{"formula": "hexagonal TiGaB", "sg": "No. 187", "xc": "r²SCAN", "remark": "doubtful: the cell and its end members may not have kept one structure", "ΔE_mix vs. P6/mmm TiB2 and P6/mmm TiGa2 [meV atom⁻¹]": 384.7}
{"formula": "orthorhombic Ti2GaB3", "sg": "No. 44", "xc": "r²SCAN", "remark": "doubtful: the cell and its end members may not have kept one structure", "ΔE_mix vs. P6/mmm TiB2 and P6/mmm TiGa2 [meV atom⁻¹]": 316.0}